First-principles data

compound  space group  system  functional  remark  result
quadruple perovskite YFe4Cu3O12  Im-3  Mn substituting for Fe, 1 in 8  r²SCAN  doubtful  density of states within about 0.4 eV of the Fermi energy 0.144 states/eV per atom; degree of spin polarisation around EF -0.85 %; M_tot per cell 26.92 μB; max. atomic spin moment ms 3.786 μB
Nb3Pd2  I4/mmm, #139  (1 0 1) surface plane, 11.0 Å slab  r²SCAN  -  surface energy 2.41 J/m2
ordered SrS0.25Se0.75  P2/c, #13  (1 1 0) surface plane, 11.0 Å slab  HSE  -  theoretical E_gap 3.39 eV
Rh2Sn3  P63/mmc  (11-20) surface, 6.3 Å film  HSE  doubtful: it includes the strain energy of another functional's geometry  surface energy 1.19 J/m2
BaPt4B4  I4/m, #87  -  r²SCAN  -  density of states within about 0.2 eV of the Fermi energy 0.190 states/eV per atom
PbCdZn2Se4  I-4  (100) surface, 9.2 Å film  HSE  -  avg. NN distance rNN 2.512 Å; geometric slab thickness excluding atomic radii 9.621 Å; min. internuclear distance 2.383 Å
Ba4P2O  Cmce  -  HISS+SOC  -  theoretical E_gap 1.83 eV
Sr2Pd3ZnSi4  C222, #21  point defect Ni_Pd (4-fold site), 1/9 substitution  r²SCAN  -  density of states within about 0.4 eV of the Fermi energy 0.392 states/eV per atom
Sc4PdNi2Cu  R-3m, #166  point defect Zn_Pd, 1/4 substitution  r2SCAN+SOC  -  density of states within about 0.4 eV of the Fermi energy 0.654 states/eV per atom
Ti3Si2  P4/mbm, #127  -  SG4  -  density of states within about 0.4 eV of the Fermi energy 0.780 states/eV per atom
MgVO3  Cmcm, #63  (0 1 0) surface plane, 20.3 Å slab  LDA  -  E_vac − E_VBM 4.51 eV
Sr2AuBi  P4/mmm  neutral Sr vacancy, 32-atom cell, from the pure elements  HSE  doubtful: it includes the strain energy of another functional's geometry  E_form 2.36 eV